Simulation summary

A ruthenium substitutional on titanium (Ru(Ti)) in tetragonal SrTiO3 [I4/mcm, No. 140] (charge -1, spin 1/2, about C4h symmetry, nucleus: Ru with 6 O at 1.99 to 2.03 Å, part of the defect and with the most spin) was studied in HSE06 (remark: transition-metal guests' couplings missed their lab check; some of the distortion may be the host's own; the orbital term is left out, and may be large), where its ¹⁰¹Ru isotropic hyperfine constant equals 79.9 MHz and its ¹⁰¹Ru anisotropic hyperfine constant b (A∥ = a + 2b) equals 35.9 MHz.